First-principles data

C15H6BrF4N [P-1] / r2SCAN+rVV10 / C 2p PDOS per atom integrated over occupied states: 2.6 / centre of gravity of the occupied C 2p states with respect to the top of the valence band: -5.29 eV / H 1s PDOS per atom integrated over occupied states: 0.7 / centre of gravity of the occupied H 1s states with respect to the top of the valence band: -5.97 eV / N 2p PDOS per atom integrated over occupied states: 3.5 / centre of gravity of the occupied N 2p states with respect to the top of the valence band: -3.48 eV
Gd2Co7-type Ni7Pr2 / r2SCAN / enthalpy of formation: -0.23 eV/atom
AsSc5Se5 [C2/m] / r2SCAN / bulk modulus K: 75 GPa
C15H16N2O4S [P-1] / r2SCAN+rVV10 / conduction-band density-of-states effective mass: 10 m0 / effective conduction band density of states (300 K): 8.5e+20 cm^-3 / energy separation between the two lowest conduction bands: 0.00 eV / hole mass: 23 m0 / m_dh*: 11 m0 / effective density of states in the valence band at room temperature: 9.4e+20 cm^-3
C18H16O4S2 [P-1] / r2SCAN+rVV10 / shear modulus G: 6.0 GPa / E-modulus: 15.8 GPa / Poisson's ratio ν: 0.31 / density ρ: 1.61 g/cc / bulk modulus under hydrostatic loading: 12.9 GPa / universal anisotropy factor A_U: 3.8
Ti5S8 [C2/m] / r2SCAN / electronic DOS at the Fermi energy: 0.39 per eV per atom
Al3Ir2Ti [Pmc21] / r2SCAN / avg. Bader charge (Ti): 1.50 e / avg. Bader charge (Ir): -3.65 e / avg. Bader charge (Al): 1.94 e
AlF12K2Zn3 [R-3m] / r2SCAN / calculated band gap: 0.00 eV